Simulation summary

Q: What does rev-vdW-DF2 give for B2AsN in P-4m2?
A: The ΔE_mix vs. F-43m BN and F-43m BAs is 711.0 meV atom⁻¹.

Task: estimate the GFN1-xTB (tight binding) result for B4AsN3 in P-43m.
Answer: ΔE_mix vs. F-43m BN and F-43m BAs 572.0 meV atom⁻¹